DFT results

compound & space group & system & method & remark & result \\
\hline
amorphous InGaZnO$_{4}$ (a-InGaZnO$_{4}$) & - & O atom (bonded to 2 Ga and 2 Zn; 2.97 Å from the defect) at an O vacancy (charge +2; the missing O was bonded to 2 In and 2 Zn; nearest metals Zn at 2.1 Å, In at 2.3 Å, In at 2.4 Å, Zn at 2.6 Å and Ga at 3.2 Å) & r2SCAN meta-GGA & such values missed their lab check; a learned potential made the glass & ¹⁷O quadrupole coupling constant (C_Q) 2.63 MHz; EFG asymmetry parameter η 0.60 \\
monoclinic zirconia & - & Si$_{Zr}$–V$_{Zr}$ center, in the lowest-energy configuration along its migration path & r2SCAN meta-GGA & a rival form or path lies close; not checked against measurements & lowest principal value of the force dipole tensor at defect charge q = -4, Fermi level at the top of the valence band (positive when it dilates the crystal) 4.2 eV; second-largest principal value of the elastic dipole tensor P$_{ij}$ at q = -4 with the Fermi level at the valence band edge (positive sign for expansion) 5.9 eV; largest principal value of the elastic dipole tensor in charge state -4 with the Fermi level at the VBM (positive for lattice expansion) 21.6 eV \\
the reaction AlH2(N(CH3)2)* → AlH(N(CH3)2)* + H* on Mo(110) & - & - & r2SCAN+rVV10//rev-vdW-DF2 & the same calculation in rev-vdW-DF2 missed its lab check & activation barrier relative to the adsorbed reactant 0.01 eV; TS energy vs. gas-phase reactant -3.56 eV \\
gas-phase dissociative electron attachment e⁻ + MnMe(CO)2 → Mn(CO)2⁻ + CH3 & - & - & PBE0-D3(BJ)//ωB97X-D3(BJ) & not checked against measurements; a ground state's spin is unsure & 0 K thermochemical limit for the reaction 1.33 eV \\
the reaction SiI2OCH(CH3)2* → CH3CH(CH3)O* + SiI2* on Si-terminated C49-TiSi2(021) (axes a < c < b) & - & - & r2SCAN+rVV10//rev-vdW-DF2 & not checked against measurements; an adsorbate has partly split & surface reaction energy ΔE, each adsorbate in its own cell -0.53 eV \\
bare RuAl(110) & - & surface Ru atom (bonded to 6 Al and 4 Ru, and to F of the adsorbate; level with the adsorbate-free surface's top heavy atom) beside reacted XeF2 (split into Xe (on Ru), F (on Al) and F (on Al and Ru)), coverage 1.00 per nm² & RPBE ΔSCF on r2SCAN+rVV10 geometries & its lab check passed, but had no case like this; its calibration, in a metal, may not carry over; other products may be lower & Ru 3d5/2 BE (vs. E$_{F}$, one-point calibration to experiment) 278.56 eV \\
TaP (tantalum phosphide) & I4$_{1}$md & unsupported (100) film with a thickness of 0.66 nm, made, 4 ML, T = 300 K, I ∥ [001] & PBEsol + non-self-consistent spin-orbit coupling on rescaled r2SCAN geometries & not checked against measurements & ballistic Landauer conductance per width 1.75 G₀/nm; area-specific ballistic conductance G$_{bal}$/A 0.205 ×10¹⁵ S/m²; ballistic conductance per unit area relative to bulk 10.8; conductivity ratio σ/σ$_{bulk}$ assuming equal, constant relaxation times 9.55 \\
amorphous SiO$_{2}$ film surface with an areal OH density of 4.1/nm² & - & reaction O-H* + HfCp2Me2 → O-Hf(C5H5)2Me* + CH4 (HfCp2Me2 = bis(cyclopentadienyl)dimethylhafnium) at a full inhibitor layer of acetic acid (bound by AcOH + OH* → C2H3O2* + H2O; 3.4 per nm²), surface cell area 1.45 nm² & r2SCAN+rVV10 & one patch of a glass that a learned potential made; the slab has a lower form & reacting H-C distance at the transition state 1.41 angstrom; reacting Hf-O distance at the transition state 3.86 angstrom; reacting O-H distance at the transition state 1.23 angstrom; reacting Hf-C distance at the transition state 2.40 angstrom \\
F-terminated amorphous Al$_{2}$O$_{3}$ (7.2 F nm⁻²) & - & C atom (in C2H6Al; bonded to 3 H and Al; one of 2 alike) of reacted AlMe3 (split into C2H6Al (on F) and CH3 (on Al)), θ = 0.90 nm⁻² & r2SCAN ΔSCF on r2SCAN+rVV10 geometries & its lab check passed, but had no case like this; one small patch, and a learned potential made the glass; the surface is metastable, as it has a lower form; other products may be lower & C 1s binding energy (referenced to the vacuum level of the adsorbate-free surface, calibrated to one measured line) 289.77 eV \\
clean (0001) surface of ruthenium & - & band of the antisymmetric N-C stretch of CH3 bonded to N (mixed with the rock of CH3 bonded to N; skeletal bend at Ru bonded to N and 9 Ru; one mode per cell) at the reacting site before the step NMe2* + H* → HNMe2 (earlier: HNMe2 dissociates at a bond to H), 1.0 nm² surface cell & rev-vdW-DF2 & such values missed their lab check in r2SCAN+rVV10 & harmonic wavenumber 1110 cm^-1 \\
gas-phase ion-pair formation e⁻ + MoCp2Cl → MoCp2⁺ + Cl⁻ + e⁻ & - & - & PBE0-D3(BJ)//ωB97X-D3(BJ) & not checked against measurements & 0 K thermochemical limit for the reaction 5.74 eV \\
TaNi2Te2 & Pnma & r2SCAN structure, axes b < a < c & r2SCAN + Boltzmann transport with a constant mean free path & this method missed its lab check; without dispersion, so weakly bound layers or chains may lie too far apart; the mean Hall coefficient's sign depends on the scattering that is assumed; the bands' parts of the mean Hall coefficient nearly cancel, so unequal scattering could change even its sign; so anisotropic that a polycrystal's value can lie far from the mean; numerically unsure, as it hardly conducts in one direction & initial slope dρ_H/dB of the ordinary Hall resistivity for B ∥ a at 295 K (negative if electron-like) 8.26 ×10⁻¹⁰ m³/C; initial slope dρ_H/dB of the ordinary Hall resistivity for B ∥ b at 295 K (negative if electron-like) -15.9 ×10⁻¹⁰ m³/C; 295 K low-field ordinary Hall coefficient (B along c, electrons negative, holes positive) 6.00 ×10⁻¹⁰ m³/C; direction-averaged ordinary low-field Hall coefficient R$_{H}$ at 295 K (negative for electrons) -0.533 ×10⁻¹⁰ m³/C \\